{"formula": "wurtzite AlN", "sg": "P63mc", "case": "B on Al's site next to interstitial N, charge 0, spin 1/2, about Cs symmetry, nucleus: Al with 4 N at 1.88 to 1.91 Å, 4.21 Å from the atom with the most spin, mean of 2 alike", "xc": "DD-PBE0 on HSE06 geometries", "remark": "the isotropic part lacks core polarization", "²⁷Al Fermi contact coupling A_iso [MHz]": 5.02, "²⁷Al anisotropic hyperfine constant b (A∥ = a + 2b) [MHz]": 0.58}
{"formula": "α-Al2O3", "case": "C-for-O substitution paired with a Hf-for-Al substitution, charge 0, spin 1/2, about C1 symmetry, nucleus: Al with 5 O at 1.83 to 2.09 Å and 1 C at 1.94 Å, 1.94 Å from the atom with the most spin", "xc": "DD-PBE0 on HSE06 geometries", "remark": "the isotropic part lacks core polarization", "²⁷Al Fermi contact coupling A_iso [MHz]": -26.0, "²⁷Al anisotropic hyperfine constant b (A∥ = a + 2b) [MHz]": 2.72}